Calculated properties

At the DFT-LDA level, POF [P21] (+3.6% uniaxial strain along [001], other dimensions held) shows a mean electron mass of 1.43 electron masses. According to MVS, CsKCa2Sb2 [P4mm] has a mean electron mass of 0.68 electron masses. According to sX-LDA, TiSi3C4 [Amm2] (remark: doubtful) has a mean electron mass of 0.54 electron masses. At the r2SCAN+rVV10 level, NaCuCdS2 [P3m1] (at 1.5 GPa) shows a mean electron mass of 0.18 electron masses.